First-principles data

amorphous Al16Cu23Mo61 by r²SCAN (remark: a learned potential made the glass; some cells are partly ordered) -> mass per unit volume 8.65 g/cc